K₃Ce₃TiS₈ in R3̄m, #166 by r²SCAN+rVV10 → principal EFG component V_zz at the K site -1.91 ×10²¹ V/m², η of the EFG at K 0.22, unsigned quadrupole coupling constant (QCC) of K 2.79 MHz, highest NQR transition frequency for K 1.41 MHz, principal EFG component V_zz at the Ti site -0.71 ×10²¹ V/m², η of the EFG at Ti 0.00
starkeyite (MgSO₄·4H₂O) by r²SCAN+rVV10 → principal EFG component V_zz at the Mg site -0.32 ×10²¹ V/m², η of the EFG at Mg 0.68, unsigned quadrupole coupling constant (QCC) of Mg 1.53 MHz, highest NQR transition frequency for Mg 0.428 MHz, principal EFG component V_zz at the S site 0.92 ×10²¹ V/m², η of the EFG at S 0.89
Y₅Ru₂O₁₂ in C2/m, #12 by r2SCAN meta-GGA → principal EFG component V_zz at the Ru site -18.2 ×10²¹ V/m², η of the EFG at Ru 0.68, unsigned quadrupole coupling constant (QCC) of Ru 203 MHz, highest NQR transition frequency for Ru 56.5 MHz
MnRh3Al2 in P-3m1 by r2SCAN meta-GGA → principal EFG component V_zz at the Mn site -0.22 ×10²¹ V/m², η of the EFG at Mn 0.00, unsigned quadrupole coupling constant (QCC) of Mn 1.72 MHz, highest NQR transition frequency for Mn 0.516 MHz, principal EFG component V_zz at the Al site 0.22 ×10²¹ V/m², η of the EFG at Al 0.00
NdVGe₃ in P6₃/mmc, #194 by r2SCAN meta-GGA → principal EFG component V_zz at the V site -0.92 ×10²¹ V/m², η of the EFG at V 0.00, unsigned quadrupole coupling constant (QCC) of V 1.16 MHz, highest NQR transition frequency for V 0.249 MHz, principal EFG component V_zz at the Ge site 2.74 ×10²¹ V/m², η of the EFG at Ge 0.39
Sr₄Th₃UN₈ in R3̄m, #166 by r2SCAN meta-GGA → principal EFG component V_zz at the Th site 46.9 ×10²¹ V/m², η of the EFG at Th 0.19, unsigned quadrupole coupling constant (QCC) of Th 3528 MHz, highest NQR transition frequency for Th 1050 MHz
K₂InSb in Pbcm, #57 by r²SCAN+rVV10 → principal EFG component V_zz at the In site 2.39 ×10²¹ V/m², η of the EFG at In 0.17, unsigned quadrupole coupling constant (QCC) of In 44.7 MHz, highest NQR transition frequency for In 7.43 MHz, principal EFG component V_zz at the Sb site -19.5 ×10²¹ V/m², η of the EFG at Sb 0.34
Sc₄IrGa₁₂ in Im3̄m, #229 by r2SCAN meta-GGA → principal EFG component V_zz at the Sc site 2.11 ×10²¹ V/m², η of the EFG at Sc 0.00, unsigned quadrupole coupling constant (QCC) of Sc 11.2 MHz, highest NQR transition frequency for Sc 2.40 MHz, principal EFG component V_zz at the Ir site 0.00 ×10²¹ V/m²